Q: What does r2SCAN+rVV10 give for HNMe2 adsorbed on α-cristobalite SiO2(101) with 4.9 Si-H per nm² (coverage 0.61 per nm², intact)?
A: The total Bader charge summed over the adsorbate atoms, net of nuclear charge is 0.06 e and the ΔE_vac on adsorption is -0.51 eV.

Task: estimate the r2SCAN molecular dynamics result for the recoil ejection of HfCl from the surface of rearranged form of bare monoclinic HfO2(001), then modified (added HCl: 2.8 per nm²) (kick along the outward normal to the group HfCl as a whole, which has 5 Hf-O bonds to the surface and whose Hf lies 2.05 Å below the highest atom, 1.06 nm² cell at 0 K, one trajectory after a recoil of 17.85 eV, the departing fragment being the kicked atoms with any ligands that hung on them, less any that have broken away).
Answer: peak force opposing the fragment's departure 5.44 eV/Å and upward displacement of the departing fragment at the peak retarding force 2.75 Å

Task: estimate the PBEsol on rescaled r2SCAN geometries result for a suspended (111)-oriented film, 0.35 nm in thickness, of Al2Au (Fm-3m) (3 atomic layers, both faces Al-terminated and cut 0.87 Å above the next Au layer) (remark: this method missed its lab check on elements' work functions).
Answer: work function Φ 4.21 eV

Q: What does rev-vdW-DF2 give for the loss of one H atom from adsorbed CH3CH2OH to the Rh(111) surface, leaving CH3CH2O* and H*, at a PF3 precoverage of 3.0 per nm² (1.01 nm² cell) (remark: this method missed its lab check on clean surfaces' barriers)?
A: The forward barrier Ea,fwd, referenced to the adsorbed reactant is 0.84 eV, the activation energy of the reverse reaction from the separately adsorbed products is 1.04 eV and the ΔΔE_TS (covered − clean, each vs. gas phase) is -0.07 eV.

Task: estimate the r2SCAN on HSE06 geometries result for Ge on Al's site next to interstitial H in wurtzite AlN (P63mc) (charge -1, spin 1/2, about Cs symmetry, nucleus: N with 3 Al at 1.84 Å, 2.3 Å from the atom with the most spin) (remark: this charge is never the stable one).
Answer: ¹⁴N quadrupole coupling constant e²qQ/h 0.83 MHz and site spin magnetisation (Voronoi-cell integration) 0.171 electrons

Q: What does optB88-vdW//rev-vdW-DF2 give for the reaction CH3CH2I* → CH3CHI* + H* on Ir(111) precovered with 2.9 PF3 per nm² (1.03 nm² cell) (remark: the same calculation in rev-vdW-DF2 missed its lab check on clean surfaces' barriers; any barrier to entering the layer is left out; further bonds break past the saddle)?
A: The TS energy vs. gas-phase reactant is -0.24 eV.

Task: estimate the BEEF-vdW on rev-vdW-DF2 geometries result for an ordered monolayer of the carboxylic acid C13H26O2 (R-COOH → RCOO* + ½ H2, R = dodecyl) on bare Ti(0001) substrate (remark: this kind of calculation missed its lab check; r2SCAN+rVV10's magnetism here may be an artefact; at one density or more, a carboxylate has bent over, and binds through its carbon too; at one density or more, without spin, though the layer may be magnetic).
Answer: grafting density σ with minimum energy per molecule (σ = 3.85, 4.49 or 5.39) 3.85 molecules/nm²

Q: What does HSE06-D3(BJ)//r2SCAN+rVV10 with a CCSD(T) cluster correction give for the reaction Ga(CH3)2* + H* → GaCH3* + CH4(g) (elimination from an adsorbed fragment; the group's CH3 leaves with the other site's H, and its Ga atom bonds to that site) at two bonded surface atoms (Si-Ga(CH3)2 and Si-H) on otherwise saturated H/Si(110) surface (1.25 nm² cell) (remark: not checked against measurements)?
A: The reaction energy ΔE with the products at infinite separation is 1.14 eV, the surface reaction energy before desorption of the gaseous product is 0.99 eV and the energy of desorption of the volatile reaction product is 0.15 eV.

Q: What does HSE06 + one-dimensional multiphonon theory give for Al-site vanadium in alpha-Al2O3 (net spin 1 μB at charge +1 and 2 μB at charge 0) (remark: from an extrapolated curve; depends on where the coupling is taken; such values missed their lab check badly, and real capture can be far faster)?
A: The σp (direct multiphonon, 300 K, q = 0) is 2.7e-19 cm², the σp (direct multiphonon, 150 K, q = 0) is 2.7e-19 cm², the σp (direct multiphonon, 450 K, q = 0) is 4.3e-19 cm², the Cp (300 K, direct multiphonon capture, defect charge q = 0 before capture) is 2.1e-12 cm³/s and the Ea of the hole-capture cross-section σp(T) around 300 K (initial charge state q = 0) is 0.02 eV.

Task: estimate the r2SCAN+rVV10//rev-vdW-DF2 result for the reaction Si3H8* → SiH3SiH2* + SiH3* on Si-terminated tetragonal MoSi2(112) precovered with 9.7 CO per nm² (1.24 nm² cell) (remark: the same calculation in rev-vdW-DF2 missed its lab check on clean surfaces' barriers; the surface itself rearranges; the layer rearranges into a lower form than its reference; the layer has a lower arrangement that the search missed; counts from the reactant's rearranged layer; may include a further rebuilding of the surface; only an estimate, as no saddle converged).
Answer: forward barrier Ea,fwd, referenced to the adsorbed reactant 2.98 eV

Task: estimate the r²SCAN result for the Re_Si defect in 4H-CSi (in its lowest form at each charge) (remark: not checked against measurements).
Answer: relaxation volume in charge state 0 6.7 Å³, dE_f/dε for biaxial strain in the (001) plane, tension positive, q = 0 -176 meV/%, lowest slope of formation energy vs. tensile strain among defect orientations, uniaxial stress along [100], charge 0 -79 meV/% and rate of change of the formation energy with uniaxial-stress tensile strain along [100], q = 0, highest value over orientations -53 meV/%

Task: estimate the PBEsol ΔSCF on r2SCAN+rVV10 geometries result for an Al atom (in C3H7AlO; bonded to O, and to 3 O of the surface) of the adsorbed product of the step O-H* + O-AlMe(OiPr)* → (O)2Al(OiPr)* + CH4 (earlier: AlMe2(OiPr) monomer binds at O-H and loses Me as CH4) on amorphous InGaZnO4 with 6.9 OH groups/nm² (coverage 0.86 per nm²) (remark: not checked against measurements; one small patch, and a learned potential made the glass; the surface is metastable, as it has a lower form; the product may have lower forms).
Answer: ΔBE(Al 2p3/2) vs. Al bonded to O and 2 C in AlMe2(OiPr) gas -0.58 eV

Q: What does HSE06 on r2SCAN geometries give for an O atom (bonded to 3 In and 1 Zn; 3.50 Å from the defect) at an O vacancy holding two H (charge +2; as one H on metal and a hydroxyl; the missing O was bonded to 1 In and 2 Zn; nearest metals Zn at 1.7 Å, In at 2.1 Å, Zn at 2.5 Å, In at 3.4 Å and In at 3.5 Å) in amorphous In-Zn-O with In:Zn = 2:1 (remark: such values missed their lab check; a learned potential made the glass)?
A: The ¹⁷O quadrupole coupling C_Q (eQV_zz/h) is 1.43 MHz.

Q: What does GGA-PBEsol give for the band of the symmetric Mo-O stretch of OH bonded to three Mo (one mode per cell) at the reacting site before the step OH* → O* + H* (earlier: OH is adsorbed alone) on adsorbate-free Mo(110) (1.1 nm² cell) (remark: not checked against measurements)?
A: The IR intensity per cell with the field normal to the surface is 0.3 km/mol.

Task: estimate the harmonic transition-state theory on RPBE//rev-vdW-DF2 result for cyclo[CCHCHCHCHCH]* -> CHCHCHCHCHC* on Al/Ru-terminated RuAl(110).
Answer: log10 of the forward rate constant in s⁻¹ at 200 °C 7.6, log10 of the forward rate constant in s⁻¹ at 300 °C 8.6, log10 of the forward rate constant in s⁻¹ at 400 °C 9.3 and log10 of the reverse rate coefficient in s⁻¹ at 300 °C 6.5